Ti₂TaS₅Se (P3m1, trigonal) (at a pressure of 6 GPa) was studied in r2SCAN+D3(BJ), where its density of states within about 0.2 eV of the Fermi level equals 0.298 states/eV per atom. cubic BaMoO₃ (+3.6% equibiaxial strain in (001), other strain components zero) was studied in TPSS, where its density of states within about 0.2 eV of the Fermi level equals 0.442 states/eV per atom, its energy relative to the unstrained cell equals 40.33 meV/atom and its mean in-plane stress, positive in tension equals 12.71 GPa. Within r2SCAN+rVV10, TiSn₂Se₆ (C2/m, monoclinic) (using the ZrSn₂Se₆ cell parameters) is found to have a density of states within about 0.2 eV of the Fermi level of 0.122 states/eV per atom. ordered W₀.₅Mo₀.₅ (R3, rhombohedral) was studied in vdW-DF3-opt2, where its density of states within about 0.2 eV of the Fermi level equals 0.439 states/eV per atom. Within LDA, SrMgCu2Zn2 (P-3m1) is found to have a density of states within about 0.2 eV of the Fermi level of 0.432 states/eV per atom. Within r2SCAN+SOC, Pb3Ge2Sn (Imm2) is found to have a density of states within about 0.2 eV of the Fermi level of 0.186 states/eV per atom. LaLiZn₂Al (Imm2, orthorhombic) (using the LaPdZn₂Al cell parameters) was studied in HSE12s, where its density of states within about 0.2 eV of the Fermi level equals 0.746 states/eV per atom. Within vdW-DF3-opt1, CaIrRuGe₂ (I4̄m2, tetragonal) is found to have a density of states within about 0.2 eV of the Fermi level of 0.488 states/eV per atom.